r²SCAN+rVV10 gives a top Hf atom (originally bonded to 5 F and 1 O) carrying 2 NMe2 (the surface has 2 F fewer) on am-HfO2 with 6.7 F per nm² of surface (surface unit cell of 1.19 nm²) (remark: one patch of a glass that a learned potential made; the surface is metastable, as it has a lower form) a Bader partial charge on the hafnium atom of 2.71 e, an overall QTAIM (Bader) charge of the ligands of -1.12 e, an outward relaxation of the Hf atom of 0.11 Å, a d_min(Hf–surface) of 2.00 Å and a remaining back-bond count of the Hf atom to the surface of 3.

r²SCAN+rVV10 gives a top Hf atom (originally bonded to 6 O) carrying 3 hfac (the surface has 3 H on its O atoms) on clean monoclinic HfO2(-111) surface (surface unit cell of 1.31 nm²) (remark: a state may be metastable; crowded by its periodic images) a Bader partial charge on the hafnium atom of 2.79 e, an overall QTAIM (Bader) charge of the ligands of -2.44 e, an outward relaxation of the Hf atom of 1.46 Å, a d_min(Hf–surface) of 1.98 Å and a remaining back-bond count of the Hf atom to the surface of 3.